Calculated properties

YRh2Al9 (#141)
functional: DFT-r2SCAN
elastic constant (C11): 195 GPa
elastic constant (C12): 75.4 GPa
elastic constant (C13): 84.8 GPa
elastic constant (C33): 193 GPa
elastic constant (C44): 43.6 GPa
elastic constant (C66): 54.0 GPa

Cs6BrF5 (#12)
functional: r²SCAN+rVV10
mean electron effective mass: 0.42 m_e